We ran r2SCAN meta-GGA on Ag1 Li1 Pd2 Zr2 (Amm2, orthorhombic) (remark: doubtful: the cell and its end members may not have kept one structure) and found that its energy of mixing from ZrPdAg and ZrPdLi in the I4mm structure is -18.52 meV/atom.